First-principles data

| Crystal | Space group | Method | Result |
|---|---|---|---|
| Rb2PbHgCl6 | R-3 | r2SCAN+rVV10 | mean electron effective mass 0.41 electron masses |
| orthorhombic VAlSr2O5 | Ima2, No. 46 | r2SCAN+U | shear modulus 71.0 GPa; Young's modulus 181 GPa; Poisson ratio 0.28; density 4.70 g/cm³; hydrostatic bulk modulus 133 GPa; universal anisotropy index 0.15 |